the reaction Ir(acac)3* → Ir(acac)2* + acac* on Ir(211) precovered with 4.4 Al per nm², 1.82 nm² cell, acac: acetylacetonate / rev-vdW-DF2 (remark: DFT didn't follow the whole path) / length of the breaking Ir-O bond in the transition state 2.02 Å / rigid-slab imaginary frequency at the first-order saddle point, given as a positive number 143 cm-1 / Bader charge on the adsorbate in the transition state (net) -1.26 e / zero-point energy contribution to the forward activation barrier -0.05 eV